DFT results

Crystal & System & Theory & Remark & Adsorbate-induced shift in the spin moment of the FM slab [μB per molecule] \\
\hline
(111) face of bare nickel & ordered monolayer of the phosphonic acid C11H26NO3P (R-PO(OH)2 → RPO3H* + ½ H2, R = 11-aminoundecyl), molecules packed at 3.85 per nm², 1 to a cell & rev-vdW-DF2 & not checked against measurements; uncertain by about 0.2 μB & 0.2 \\